Computed values

compound, space group, system, method, remark, result
Pd3PtS4, P42/m, holes, HSE06+SOC, -, Seebeck coefficient at 900 K (doping 1e+18 per cm³) 57 μV/K; Seebeck coefficient at 900 K (doping 1e+19 per cm³) 477 μV/K; Seebeck coefficient at 900 K (doping 1e+20 per cm³) 324 μV/K; Seebeck coefficient at 900 K (doping 1e+21 per cm³) 127 μV/K
ZnGaAsS, "R3m, No. 160", n-type conduction, r²SCAN+SOC, -, Seebeck coefficient at 900 K (doping 1e+18 per cm³) -404 μV/K; Seebeck coefficient at 900 K (doping 1e+19 per cm³) -222 μV/K; Seebeck coefficient at 900 K (doping 1e+20 per cm³) -131 μV/K
Ca6Te5Se, "C2/m, No. 12", n-type conduction, HSE06+SOC, -, Seebeck coefficient at 900 K (doping 1e+18 per cm³) -621 μV/K; Seebeck coefficient at 900 K (doping 1e+19 per cm³) -423 μV/K; Seebeck coefficient at 900 K (doping 1e+20 per cm³) -230 μV/K; Seebeck coefficient at 900 K (doping 1e+21 per cm³) -75 μV/K
Ba6BiP3, "P21/m, No. 11", n-type conduction, HSE06+SOC, -, Seebeck coefficient at 900 K (doping 1e+18 per cm³) -128 μV/K; Seebeck coefficient at 900 K (doping 1e+19 per cm³) -430 μV/K; Seebeck coefficient at 900 K (doping 1e+20 per cm³) -263 μV/K; Seebeck coefficient at 900 K (doping 1e+21 per cm³) -94 μV/K
PbZrO3, Imma, holes, r²SCAN+SOC, -, Seebeck coefficient at 900 K (doping 1e+18 per cm³) 716 μV/K; Seebeck coefficient at 900 K (doping 1e+19 per cm³) 518 μV/K; Seebeck coefficient at 900 K (doping 1e+20 per cm³) 323 μV/K; Seebeck coefficient at 900 K (doping 1e+21 per cm³) 152 μV/K
CaAl2Se4, "Cccm, No. 66", hole carriers, HSE06+SOC, -, Seebeck coefficient at 900 K (doping 1e+18 per cm³) 725 μV/K; Seebeck coefficient at 900 K (doping 1e+19 per cm³) 527 μV/K; Seebeck coefficient at 900 K (doping 1e+20 per cm³) 330 μV/K; Seebeck coefficient at 900 K (doping 1e+21 per cm³) 146 μV/K
Ba2ZnN2, "I4/mmm, No. 139", hole carriers, HSE06+SOC, -, Seebeck coefficient at 900 K (doping 1e+18 per cm³) 745 μV/K; Seebeck coefficient at 900 K (doping 1e+19 per cm³) 577 μV/K; Seebeck coefficient at 900 K (doping 1e+20 per cm³) 383 μV/K; Seebeck coefficient at 900 K (doping 1e+21 per cm³) 206 μV/K
CaPtF6, "R-3, No. 148", n-type conduction, HSE06+SOC, "The electrons are so heavy that they may hop rather than move in bands, which the calculation assumes", Seebeck coefficient at 900 K (doping 1e+18 per cm³) -881 μV/K; Seebeck coefficient at 900 K (doping 1e+19 per cm³) -683 μV/K; Seebeck coefficient at 900 K (doping 1e+20 per cm³) -484 μV/K; Seebeck coefficient at 900 K (doping 1e+21 per cm³) -285 μV/K
SrMgGe2O6, C2/c, holes, HSE06+SOC, "The holes are so heavy that they may hop rather than move in bands, which the calculation assumes", Seebeck coefficient at 900 K (doping 1e+18 per cm³) 848 μV/K; Seebeck coefficient at 900 K (doping 1e+19 per cm³) 650 μV/K; Seebeck coefficient at 900 K (doping 1e+20 per cm³) 452 μV/K; Seebeck coefficient at 900 K (doping 1e+21 per cm³) 253 μV/K
γ-Bi2MoO6, -, hole carriers, HSE06+SOC, -, Seebeck coefficient at 900 K (doping 1e+18 per cm³) 799 μV/K; Seebeck coefficient at 900 K (doping 1e+19 per cm³) 601 μV/K; Seebeck coefficient at 900 K (doping 1e+20 per cm³) 403 μV/K; Seebeck coefficient at 900 K (doping 1e+21 per cm³) 209 μV/K
Ti2CS, P63/mmc, holes, r²SCAN+SOC, "The undoped crystal's own electrons and holes change the coefficient by 10 μV/K or more up to 10²¹ per cm³ at 300 K, up to 10²¹ at 600 K and up to 10²¹ at 900 K, and the second set's often at heavier doping and lower temperature too. Those values, of which some even have their sign reversed, hang on the overlap, and on giving electrons and holes the same relaxation time. r2SCAN can close a real gap", Seebeck coefficient at 900 K (doping 1e+18 per cm³) -28 μV/K; Seebeck coefficient at 900 K (doping 1e+19 per cm³) -28 μV/K; Seebeck coefficient at 900 K (doping 1e+20 per cm³) -27 μV/K; Seebeck coefficient at 900 K (doping 1e+21 per cm³) -12 μV/K
Nb9O21(PO4), "I-4, No. 82", hole carriers, HSE06+SOC, -, Seebeck coefficient at 900 K (doping 1e+18 per cm³) 773 μV/K; Seebeck coefficient at 900 K (doping 1e+19 per cm³) 575 μV/K; Seebeck coefficient at 900 K (doping 1e+20 per cm³) 377 μV/K; Seebeck coefficient at 900 K (doping 1e+21 per cm³) 187 μV/K
FeOCl-type ZrNI, -, n-type conduction, HSE06+SOC, -, Seebeck coefficient at 900 K (doping 1e+18 per cm³) -569 μV/K; Seebeck coefficient at 900 K (doping 1e+19 per cm³) -371 μV/K; Seebeck coefficient at 900 K (doping 1e+20 per cm³) -174 μV/K
δ-Al(OH)3, -, hole carriers, HSE06+SOC, "The holes are so heavy that they may hop rather than move in bands, which the calculation assumes", Seebeck coefficient at 900 K (doping 1e+18 per cm³) 912 μV/K; Seebeck coefficient at 900 K (doping 1e+19 per cm³) 714 μV/K; Seebeck coefficient at 900 K (doping 1e+20 per cm³) 515 μV/K; Seebeck coefficient at 900 K (doping 1e+21 per cm³) 318 μV/K
CuPtPS2, Cmc21, electrons, HSE06+SOC, -, Seebeck coefficient at 900 K (doping 1e+18 per cm³) -146 μV/K; Seebeck coefficient at 900 K (doping 1e+19 per cm³) -510 μV/K; Seebeck coefficient at 900 K (doping 1e+20 per cm³) -350 μV/K; Seebeck coefficient at 900 K (doping 1e+21 per cm³) -170 μV/K
CuAuAl2Te4, I-4, holes, r²SCAN+SOC, -, Seebeck coefficient at 900 K (doping 1e+18 per cm³) 642 μV/K; Seebeck coefficient at 900 K (doping 1e+19 per cm³) 447 μV/K; Seebeck coefficient at 900 K (doping 1e+20 per cm³) 259 μV/K; Seebeck coefficient at 900 K (doping 1e+21 per cm³) 117 μV/K
AgMnO4, P21/c, holes, HSE06+SOC, -, Seebeck coefficient at 900 K (doping 1e+18 per cm³) 736 μV/K; Seebeck coefficient at 900 K (doping 1e+19 per cm³) 558 μV/K; Seebeck coefficient at 900 K (doping 1e+20 per cm³) 361 μV/K; Seebeck coefficient at 900 K (doping 1e+21 per cm³) 167 μV/K
Ba(OCN)I, "Pnma, No. 62", hole carriers, HSE06+SOC, -, Seebeck coefficient at 900 K (doping 1e+18 per cm³) 736 μV/K; Seebeck coefficient at 900 K (doping 1e+19 per cm³) 538 μV/K; Seebeck coefficient at 900 K (doping 1e+20 per cm³) 340 μV/K; Seebeck coefficient at 900 K (doping 1e+21 per cm³) 147 μV/K
portlandite (Ca(OH)2), -, n-type conduction, r²SCAN+SOC, -, Seebeck coefficient at 900 K (doping 1e+18 per cm³) -548 μV/K; Seebeck coefficient at 900 K (doping 1e+19 per cm³) -351 μV/K; Seebeck coefficient at 900 K (doping 1e+20 per cm³) -167 μV/K
K3ReO2(CN)4, "P-1, No. 2", n-type conduction, HSE06+SOC, "The electrons are so heavy that they may hop rather than move in bands, which the calculation assumes", Seebeck coefficient at 900 K (doping 1e+18 per cm³) -778 μV/K; Seebeck coefficient at 900 K (doping 1e+19 per cm³) -580 μV/K; Seebeck coefficient at 900 K (doping 1e+20 per cm³) -380 μV/K; Seebeck coefficient at 900 K (doping 1e+21 per cm³) -175 μV/K
BaMg(CO3)2, "R-3m, No. 166", hole carriers, HSE06+SOC, -, Seebeck coefficient at 900 K (doping 1e+18 per cm³) 741 μV/K; Seebeck coefficient at 900 K (doping 1e+19 per cm³) 543 μV/K; Seebeck coefficient at 900 K (doping 1e+20 per cm³) 346 μV/K; Seebeck coefficient at 900 K (doping 1e+21 per cm³) 162 μV/K
PtO, P42/mmc, electrons, r²SCAN+SOC, "The undoped crystal's own electrons and holes change the coefficient by 10 μV/K or more up to 10²⁰ per cm³ at 300 K, up to 10²¹ at 600 K and up to 10²¹ at 900 K, and the second set's often at heavier doping and lower temperature too. Those values, of which some even have their sign reversed, hang on the overlap, and on giving electrons and holes the same relaxation time. r2SCAN can close a real gap", Seebeck coefficient at 900 K (doping 1e+18 per cm³) 54 μV/K; Seebeck coefficient at 900 K (doping 1e+19 per cm³) 52 μV/K; Seebeck coefficient at 900 K (doping 1e+20 per cm³) 37 μV/K; Seebeck coefficient at 900 K (doping 1e+21 per cm³) -85 μV/K
C14H8Ag2N8, "P-1, No. 2", n-type conduction, HSE06+SOC, -, Seebeck coefficient at 900 K (doping 1e+18 per cm³) -686 μV/K; Seebeck coefficient at 900 K (doping 1e+19 per cm³) -488 μV/K; Seebeck coefficient at 900 K (doping 1e+20 per cm³) -291 μV/K; Seebeck coefficient at 900 K (doping 1e+21 per cm³) -100 μV/K
BaIn2Se2S2, "Cccm, No. 66", hole carriers, HSE06+SOC, -, Seebeck coefficient at 900 K (doping 1e+18 per cm³) 693 μV/K; Seebeck coefficient at 900 K (doping 1e+19 per cm³) 495 μV/K; Seebeck coefficient at 900 K (doping 1e+20 per cm³) 302 μV/K; Seebeck coefficient at 900 K (doping 1e+21 per cm³) 133 μV/K
KSbO2, "C2/c, No. 15", n-type conduction, HSE06+SOC, -, Seebeck coefficient at 900 K (doping 1e+18 per cm³) -578 μV/K; Seebeck coefficient at 900 K (doping 1e+19 per cm³) -381 μV/K; Seebeck coefficient at 900 K (doping 1e+20 per cm³) -192 μV/K
Ag2SiP2, "I-42d, No. 122", n-type conduction, HSE06+SOC, -, Seebeck coefficient at 900 K (doping 1e+18 per cm³) -369 μV/K; Seebeck coefficient at 900 K (doping 1e+19 per cm³) -272 μV/K; Seebeck coefficient at 900 K (doping 1e+20 per cm³) -101 μV/K
Sr3In2O6, I4/mmm, electrons, r²SCAN+SOC, -, Seebeck coefficient at 900 K (doping 1e+18 per cm³) -517 μV/K; Seebeck coefficient at 900 K (doping 1e+19 per cm³) -322 μV/K; Seebeck coefficient at 900 K (doping 1e+20 per cm³) -146 μV/K
rock-salt ZrC, "Fm-3m, No. 225", n-type conduction, HSE06+SOC, -, Seebeck coefficient at 900 K (doping 1e+18 per cm³) -19 μV/K; Seebeck coefficient at 900 K (doping 1e+19 per cm³) -19 μV/K; Seebeck coefficient at 900 K (doping 1e+20 per cm³) -19 μV/K; Seebeck coefficient at 900 K (doping 1e+21 per cm³) -22 μV/K
La2GaN3, C2/c, holes, r²SCAN+SOC, -, Seebeck coefficient at 900 K (doping 1e+18 per cm³) 766 μV/K; Seebeck coefficient at 900 K (doping 1e+19 per cm³) 568 μV/K; Seebeck coefficient at 900 K (doping 1e+20 per cm³) 371 μV/K; Seebeck coefficient at 900 K (doping 1e+21 per cm³) 182 μV/K
Sr3Ta2O8, "R-3m, No. 166", n-type conduction, HSE06+SOC, -, Seebeck coefficient at 900 K (doping 1e+18 per cm³) -529 μV/K; Seebeck coefficient at 900 K (doping 1e+19 per cm³) -332 μV/K; Seebeck coefficient at 900 K (doping 1e+20 per cm³) -151 μV/K
Zn3P2S8, "P-4n2, No. 118", hole carriers, r²SCAN+SOC, -, Seebeck coefficient at 900 K (doping 1e+18 per cm³) 721 μV/K; Seebeck coefficient at 900 K (doping 1e+19 per cm³) 523 μV/K; Seebeck coefficient at 900 K (doping 1e+20 per cm³) 328 μV/K; Seebeck coefficient at 900 K (doping 1e+21 per cm³) 154 μV/K
AgBiMo2O8, "I-4, No. 82", hole carriers, HSE06+SOC, "The holes are so heavy that they may hop rather than move in bands, which the calculation assumes", Seebeck coefficient at 900 K (doping 1e+18 per cm³) 858 μV/K; Seebeck coefficient at 900 K (doping 1e+19 per cm³) 660 μV/K; Seebeck coefficient at 900 K (doping 1e+20 per cm³) 461 μV/K; Seebeck coefficient at 900 K (doping 1e+21 per cm³) 263 μV/K